Simulation summary

r²SCAN+rVV10 run on bare (110) surface of rutile TiO2, O atom (in C2H3O2; bonded to C, and to Ti of the surface; one of 2 alike) of reacted acetic acid (split into C2H3O2 (on Ti) and H (on O)), coverage 0.87 × 10¹⁴ cm⁻² (remark: other products may be lower) finished: bond length O-C = 1.27 Å, bond length O-Ti (to the surface) = 2.01 Å, height above the adsorbate-free surface's top heavy atom = 0.7 Å
r²SCAN+rVV10 run on half-monolayer (2×1) phase of O in triply coordinated sites on Mo(110), O atom (in C12H10Co2O6; bonded to C; one of 5 alike) of reacted dicobalt hexacarbonyl tert-butylacetylene (rearranged), coverage 0.55 × 10¹⁴ cm⁻² (remark: other products may be lower) finished: bond length O-C = 1.15 Å, height above the adsorbate-free surface's top heavy atom = 2.2 Å
r²SCAN+rVV10 run on clean Ru(0001), O atom (bonded to C and Hf, and to Ru of the surface; one of 3 alike) of intact adsorbed Hf(OiPr)4, coverage 0.63 × 10¹⁴ cm⁻² finished: bond length O-C = 1.43 Å, bond length O-Hf = 2.12 Å, bond length O-Ru (to the surface) = 2.17 Å, height above the adsorbate-free surface's top heavy atom = 2.3 Å
r²SCAN+rVV10 run on bare β-Si3N4(0001), O atom (bonded to C and Ti; one of 2 alike) of intact adsorbed Ti(OiPr)4, coverage 0.67 per nm² (remark: the surface is metastable, as it has a lower form) finished: bond length O-C = 1.41 Å, bond length O-Ti = 1.80 Å, height above the adsorbate-free surface's top heavy atom = 2.4 Å
r²SCAN+rVV10 run on dimerized Si(100) (2×1) fully covered by OH/H pairs, one per dimer, with the OH groups in line along one side of the row, O atom (in C4H12O4Ti; bonded to C and Ti; one of 2 alike) of reacted Ti(OMe)4 (turned into C4H13O5Ti (with OH from the slab, on Si)), coverage 0.85 × 10¹⁴ cm⁻² (remark: the surface is metastable, as it has a lower form; other products may be lower) finished: bond length O-C = 1.41 Å, bond length O-Ti = 1.80 Å, height above the adsorbate-free surface's top heavy atom = 2.9 Å
r²SCAN+rVV10 run on clean W(110), O atom (in C5H7CuO2; bonded to C and Cu) of the adsorbed product of the step Cu(acac)2 → Cu(acac)* + acac*, coverage 0.88 × 10¹⁴ cm⁻² (remark: the product may have lower forms) finished: bond length O-C = 1.25 Å, bond length O-Cu = 1.97 Å, height above the adsorbate-free surface's top heavy atom = 3.4 Å
r²SCAN+rVV10 run on clean Ta(110), O atom (in C4O4W; bonded to C) of the adsorbed product of the step W(CO)5* → W(CO)4* + CO* (earlier: W(CO)6 dissociates at its bond to CO), coverage 0.81 × 10¹⁴ cm⁻² (remark: the product may have lower forms) finished: bond length O-C = 1.15 Å, height above the adsorbate-free surface's top heavy atom = 4.6 Å
r²SCAN+rVV10 run on bare NiSi(010), in the setting Pnma, whose b is the shortest axis, O atom (bonded to C and Si; one of 2 alike) of intact adsorbed Si(OEt)4, coverage 0.44 per nm² (remark: the thin slab distorts; the surface is metastable, as it has a lower form) finished: bond length O-C = 1.44 Å, bond length O-Si = 1.61 Å, height above the adsorbate-free surface's top heavy atom = 4.2 Å
r²SCAN+rVV10 run on pristine p(2×2)-reconstructed Ge(100) with buckled dimers, O atom (bonded to C, and to Ge of the surface) of intact adsorbed acetone, coverage 0.78 × 10¹⁴ cm⁻² finished: bond length O-C = 1.42 Å, bond length O-Ge (to the surface) = 1.85 Å, height above the adsorbate-free surface's top heavy atom = 1.2 Å